{"formula": "amorphous SiO2 surface bearing 4.1 OH per square nanometre", "case": "etch step (*O)SiF3 + HF(g) → *OH + SiF4(g) (HF breaking the last Si-O back bond; once the site has reacted with 2 HF), one Si at the site coordinated before the step to F at 1.56, 1.57 and 1.57 Å and O at 1.60 Å, 1.45 nm² simulation cell", "xc": "ωB97M-V//r²SCAN+rVV10 with a CCSD(T) cluster correction", "remark": "not checked against measurements; a better way to the gas may need less; one patch of a glass that a learned potential made; one site of one small amorphous model; the surface is metastable, as it has a lower form", "product desorption energy [eV]": 0.34}